Compound & Symmetry & Case & Theory & Remark & Magnetization M [Bohr magnetons per atom] \\
\hline
CoPt8 & I4/mmm & (110) surface, 5.8 Å film & HSE & - & 0.26 \\
TiVO$_{4}$ & I4$_{1}$md & - & r²SCAN & - & 0.17 \\
Fe$_{4}$Co & Fmmm & - & BEEF-vdW & - & 2.35 \\
CoNiB & Fdd2 & (010)-oriented surface, film thickness 4.6 Å & LDA & - & 0.21 \\
HfCo$_{6}$Zn$_{5}$ & - & thin (010)-oriented layer, ~12 Å thick ({110} of the parent cubic lattice), outermost Zn replaced by Li & r²SCAN & doubtful: the run may have ended in a false, metastable or unconverged electronic or spin state & 0.24 \\
AgCuF$_{3}$ & Pnma & (001)-oriented surface, film thickness 5.5 Å & r²SCAN & doubtful & 0.20 \\
VGe$_{2}$ & I4/mmm & (100)-oriented surface, film thickness 8.1 Å & r²SCAN & doubtful & 0.21 \\
SmH2 & Fm-3m & - & GGA-PBEsol & - & 1.97 \\
CaMnOS & Cmc2$_{1}$ & - & HISS & not the ground state & 1.25 \\
CaCoO2 & Cmmm & - & HSE & - & 0.75 \\
Mo$_{4}$CoGaSe$_{7}$S & R3m & - & r²SCAN & - & 0.14 \\
Fe2Co & P-3m1 & (10-10) surface, 10.3 Å film & r²SCAN & - & 2.48 \\